Computed values

Calculations on the (31-1) facet of Sn2Mg2Sb3N [C2, No. 5] with DFT (r2SCAN) yield a surface energy of 0.42 J/m². With DFT (r2SCAN), we obtain for the (10-12) facet of CdMg2O3 [P-3m1, No. 164] a surface energy of 0.88 J/m². Calculations on the (101) facet of chalcopyrite ZnSiAs2 with r2SCAN+rVV10 yield a surface energy of 0.99 J/m². Calculations on the (100) facet of CuBiOTe [P4/nmm, No. 129] with DFT-PBEsol yield a surface energy of 0.43 J/m². With DFT (r2SCAN), we obtain for the (01-12) surface of Y4Mg3O9 [R32] (remark: perhaps lowered by a distortion) a surface energy of 1.07 J/m². Calculations on the (0001) facet of hexagonal close-packed Zn with DFT (r2SCAN) yield a surface energy of 0.39 J/m². Experimentally, it has a surface energy of 0.575 J/m² (hcp, single crystal, (0001) face, cleavage). Calculations on the (101) facet of Ga2CdO4 [Pnma, No. 62] with DFT (r2SCAN) yield a surface energy of 1.47 J/m². Calculations on the (11-20) facet of TiLaGe3 [P6_3/mmc, No. 194] with DFT (r2SCAN) yield a surface energy of 1.23 J/m². With DFT (r2SCAN), we obtain for the (010) facet of Ag17Cu23 [P1, No. 1] a surface energy of 1.14 J/m². With DFT (r2SCAN), we obtain for the (110) facet of full-Heusler MnFe2Ge a surface energy of 1.73 J/m². With DFT-PBEsol, we obtain for the (210) facet of ordered Hf0.5Zr0.5N [P4/mmm, No. 123] a surface energy of 2.18 J/m². Calculations on the (001) surface of Cd2Sn2Sb3N [C2] with DFT (r2SCAN) yield a surface energy of 0.41 J/m². With DFT (r2SCAN), we obtain for the (10-12) facet of GaY4N3 [P6_3/mmc, No. 194] a surface energy of 1.47 J/m². With DFT (r2SCAN), we obtain for the (11-26) facet of Lu4Sr3O9 [R32, No. 155] (remark: perhaps lowered by a distortion) a surface energy of 1.23 J/m². With DFT (r2SCAN), we obtain for the (0001) facet of Be16NiTa2 [R3m, No. 160] (treated as non-magnetic) a surface energy of 2.57 J/m². With r2SCAN+rVV10, we obtain for the (110) facet of zincblende GaN [F-43m, No. 216] a surface energy of 2.26 J/m².